Computed values

## (110)-oriented Sr2Ta2O7 surface in C2/m, 5.6 Å film
r2SCAN+D3(BJ) results
ionisation energy: 6.67 eV

## Rb2NaRhCl6 in P-3m1, (10-10) surface, 12.0 Å film
r²SCAN results
ionisation energy: 5.61 eV

## Na6OTe2 in P-3m1, (10-10) surface, 11.8 Å film
r2SCAN+D4 results
ionisation energy: 4.68 eV

## (110)-oriented double perovskite Ba2HoTaO6 surface, 5.9 Å film
r²SCAN results
ionisation energy: 5.12 eV